Simulation summary

formula  space group  system  theory  result
Y3Pd4Si4  Immm  -  r²SCAN  reflectance (450 nm) 46 %; reflectance (550 nm) 46 %; reflectance (633 nm) 46 %; reflectance (650 nm) 46 %
Ac2 F1 N1 Te1  I-4m2  -  r2SCAN+rVV10  field gradient Vzz (Te) 0.021 ×10²¹ V/m²; field gradient's asymmetry (Te) 0.00; field gradient Vzz (F) 1.64 ×10²¹ V/m²; field gradient's asymmetry (F) 0.00
Bi2 La4 N2 Se1  C2/m  -  r2SCAN+rVV10  volume 30 Å³ per atom
Cs2CeF6  P-3m1  -  r²SCAN  r2SCAN gap without the coupling 3.50 eV
Ge1 Pd2 Si1 Y1  I4mm  -  r²SCAN  reflectance (450 nm) 39 %; reflectance (550 nm) 47 %; reflectance (633 nm) 57 %; reflectance (650 nm) 58 %
La2 Ni2 Zn1  Cmmm  -  r²SCAN  electrons per atom (filled shells, Zn 3d) 9.9; band centre from the Fermi level (filled shells, Zn 3d) -7.13 eV
Ba1 Pd6 Sb4  P-6m2  -  r²SCAN  interband ε2 (0.5 eV) 100; interband ε2 (0.75 eV) 59; interband ε2 (1 eV) 26; interband ε2 (1.25 eV) 26; interband ε2 (1.5 eV) 19; interband ε2 (2 eV) 10
Y2Cu2Ga  Immm  -  r²SCAN  states at the Fermi level per eV per atom of its element (Y 4d) 0.93; states at the Fermi level per eV per atom of its element (Cu 3d) 0.089; states at the Fermi level per eV per atom of its element (Ga 4s) 0.034; states at the Fermi level per eV per atom of its element (Ga 4p) 0.41
C14H18F4I2N2S2  P-1  -  r2SCAN+rVV10 shifted to the HSE06 gap  refractive index at long wavelengths 1.81; electronic permittivity 3.27; refractive index at 589 nm 1.85; birefringence at long wavelengths 0.314; birefringence at 589 nm 0.365; Abbe number 26
Ca1 O8 Pu3 Rb4  R-3m  -  r2SCAN+U  magnetisation 0.56 T; spin polarisation at Fermi level 100 %
Cu2 Ga2 Zr1  I4/mmm  -  r²SCAN  field gradient Vzz (Zr) 4.65 ×10²¹ V/m²; field gradient's asymmetry (Zr) 0.00; quadrupole coupling size (Zr) 19.8 MHz; highest NQR line (Zr) 5.94 MHz; field gradient Vzz (Cu) -0.08 ×10²¹ V/m²; field gradient's asymmetry (Cu) 0.00
Ga1 Ru4 Sc5  P4/mmm  -  r²SCAN  mean Bader charge (Sc) 1.48 e; mean Bader charge (Ru) -1.57 e; mean Bader charge (Ga) -1.11 e
Ba2 Np1 O6 U1  P-1  -  r2SCAN+U  volume 17 Å³ per atom
Cr1 Gd6 S14 Si2  P1  -  r²SCAN  electron density of states mass 5.4 m_e; effective density of conduction states at 300 K 3.1e+20 per cm³; distance to the next conduction band of its spin 0.01 eV; hole mass 39 m_e; hole density of states mass 11 m_e; effective density of valence states at 300 K 8.9e+20 per cm³
Ir4 Pd1 Ta5  P4/mmm  -  r²SCAN  mean interband ε2 from 800 to 2500 nm 27
MnV2Te4  C2/m  -  r²SCAN  volume 25 Å³ per atom
Cd3 K2 P4 Sn1  Cm  Sn-119 Mossbauer data  r2SCAN+rVV10  isomer shift against CaSnO3 or SnO2 (Sn) 1.69 mm/s; quadrupole splitting (Sn) 0.63 mm/s; field gradient Vzz (Sn) -7.05 ×10²¹ V/m²; field gradient's asymmetry (Sn) 0.71
C16H17NO5  P-1  -  r2SCAN+rVV10 shifted to the HSE06 gap  refractive index at 589 nm (at 28° from a) 1.53; refractive index at 589 nm (at 11° from b) 1.90; refractive index at 589 nm (at 21° from c) 1.94
Hf2 In1 Zr1  P4/mmm  -  r²SCAN  interband ε2 (3 eV) 14; interband ε2 (5 eV) 6.8
Ru2AgZn9  P4/mmm  -  r²SCAN  states at the Fermi level 0.32 per eV per atom
Ba1 Ga1 Ru1 Zn2  P4/mmm  -  r²SCAN  volume 23 Å³ per atom
Ga1 Ir1  P2₁3  -  r²SCAN  interband ε2 (3 eV) 12; interband ε2 (5 eV) 8.8
Co3 P4 Ru3 Sc1  P-6m2  -  r²SCAN  mean Bader charge (Sc) 1.67 e; mean Bader charge (Co) 0.11 e; mean Bader charge (Ru) 0.03 e; mean Bader charge (P) -0.52 e
Cd1 O7 P2 Yb1  P-1  -  HSE06  calculated band gap 1.1 eV